Simulation summary

clean W(110), dimethylbis(methylcyclopentadienyl)hafnium adsorbed on a full inhibitor layer of butanethiol (bound by BuSH → C4H9S* + ½ H2; 6.1 per nm²), less one molecule per cell,, simulation cell cross-section 1.48 nm² / transition-state theory on optB88-vdW//r2SCAN+rVV10 (remark: not checked against measurements; the reference layer relaxed to a lower form; with estimated vibrations) / base-10 logarithm of the rate constant for desorption of the intact molecule in s⁻¹ at 150 °C: 8.8 / base-10 logarithm of the rate constant for desorption of the intact molecule in s⁻¹ at 250 °C: 10.7 / base-10 logarithm of the rate constant for desorption of the intact molecule in s⁻¹ at 350 °C: 11.9
clean Cu(111), H2 adsorbed on a full inhibitor layer of thiophene (bound by thiophene → C4H3S* + ½ H2; 4.7 per nm²), simulation cell cross-section 1.48 nm² / transition-state theory on rev-vdW-DF2//r2SCAN+rVV10 (remark: r2SCAN+rVV10 missed its lab check on layers' densities and losses) / base-10 logarithm of the rate constant for desorption of the intact molecule in s⁻¹ at 150 °C: 12.7 / base-10 logarithm of the rate constant for desorption of the intact molecule in s⁻¹ at 250 °C: 12.6 / base-10 logarithm of the rate constant for desorption of the intact molecule in s⁻¹ at 350 °C: 12.5 / base-10 logarithm of the rate constant for desorption of the intact molecule in s⁻¹ at 450 °C: 12.5
HfO2(-111) (monoclinic, hydroxylated, terminal OH 2.3/nm², bridging OH 2.3/nm²), bis(ethylcyclopentadienyl)ruthenium adsorbed on a full inhibitor layer of aniline (bound by aniline + OH* → C6H6N* + H2O; 4.6 per nm²), simulation cell cross-section 1.31 nm² / transition-state theory on optB88-vdW//r2SCAN+rVV10 (remark: not checked against measurements; with estimated vibrations) / base-10 logarithm of the rate constant for desorption of the intact molecule in s⁻¹ at 150 °C: 10.1 / base-10 logarithm of the rate constant for desorption of the intact molecule in s⁻¹ at 250 °C: 11.7 / base-10 logarithm of the rate constant for desorption of the intact molecule in s⁻¹ at 350 °C: 12.7
a-SiO2 with a surface OH coverage of 4.1 per nm², bis(N,N'-diisopropylacetamidinato)cobalt adsorbed on a full inhibitor layer of (dimethylamino)trimethylsilane (bound by SiMe3(NMe2) + H* → SiC3H9* + C2H7N; 2.8 per nm²), simulation cell cross-section 1.45 nm² / transition-state theory on HSE06-D3(BJ)//r2SCAN+rVV10 (remark: not checked against measurements; one patch of a glass that a learned potential made; the slab has a lower form; with estimated vibrations) / base-10 logarithm of the rate constant for desorption of the intact molecule in s⁻¹ at 150 °C: 11.0 / base-10 logarithm of the rate constant for desorption of the intact molecule in s⁻¹ at 250 °C: 12.7
TiN (100), bare, (cyclopentadienyl)indium adsorbed on a full inhibitor layer of butanethiol (bound by BuSH → C4H9S* + ½ H2; 5.6 per nm²), less one molecule per cell,, simulation cell cross-section 1.78 nm² / transition-state theory on optB88-vdW//r2SCAN+rVV10 (remark: not checked against measurements; its electronic state is in doubt; the reference layer relaxed to a lower form; with estimated vibrations) / base-10 logarithm of the rate constant for desorption of the intact molecule in s⁻¹ at 150 °C: 11.4 / base-10 logarithm of the rate constant for desorption of the intact molecule in s⁻¹ at 250 °C: 12.3 / base-10 logarithm of the rate constant for desorption of the intact molecule in s⁻¹ at 350 °C: 12.9
clean Ru(0001), tris(dimethylamino)silane adsorbed on a full inhibitor layer of butanethiol (bound by BuSH → C4H9S* + ½ H2; 5.7 per nm²), less one molecule per cell,, simulation cell cross-section 1.57 nm² / transition-state theory on r2SCAN+rVV10 (remark: not checked against measurements; with estimated vibrations) / base-10 logarithm of the rate constant for desorption of the intact molecule in s⁻¹ at 150 °C: 12.5